## Rb<sub>2</sub>AgCuF<sub>6</sub> (P4/mmm, #123)
r²SCAN results
crystal density: 4.99 g/cc
ΔE vs. competing phases: 12 meV atom⁻¹
energy of cohesion: 3.59 eV atom⁻¹
electronic density of states at the Fermi level N(E<sub>F</sub>): 0.10 per eV per atom

## Ta7C6 (R-3)
GGA-PBE results
crystal density: 14.28 g/cc
ΔE vs. competing phases: 7 meV atom⁻¹
energy of cohesion: 8.63 eV atom⁻¹
electronic density of states at the Fermi level N(E<sub>F</sub>): 0.38 per eV per atom

## CsLi<sub>4</sub>Cl<sub>5</sub> (P4/nmm, #129)
GGA-PBE results
crystal density: 2.53 g/cc
ΔE vs. competing phases: 37 meV atom⁻¹
energy of cohesion: 3.30 eV atom⁻¹

## Lu<sub>3</sub>CuZn<sub>2</sub>In<sub>3</sub>H (P-6, #174), non-spin-polarized
r²SCAN results
crystal density: 9.57 g/cc
energy of cohesion: 3.41 eV atom⁻¹
electronic density of states at the Fermi level N(E<sub>F</sub>): 0.218 per eV per atom

## HgPt2I6 (P21/c)
r2SCAN+rVV10 results
crystal density: 6.75 g/cc
energy of cohesion: 2.59 eV atom⁻¹

## Tl<sub>2</sub>Cd<sub>3</sub>PoTe<sub>3</sub> (P2<sub>1</sub>/m, #11)
r2SCAN+rVV10 results
crystal density: 7.13 g/cc
ΔE vs. competing phases: 51 meV atom⁻¹
energy of cohesion: 2.44 eV atom⁻¹

## Ba4OTe3 (P4/nmm)
r²SCAN results
crystal density: 5.12 g/cc
ΔE vs. competing phases: 7 meV atom⁻¹
energy of cohesion: 4.52 eV atom⁻¹

## GdMgCuAu (F-43m, #216)
GGA-PBE results
crystal density: 9.06 g/cc
ΔE vs. competing phases: 61 meV atom⁻¹
energy of cohesion: 3.41 eV atom⁻¹
electronic density of states at the Fermi level N(E<sub>F</sub>): 0.71 per eV per atom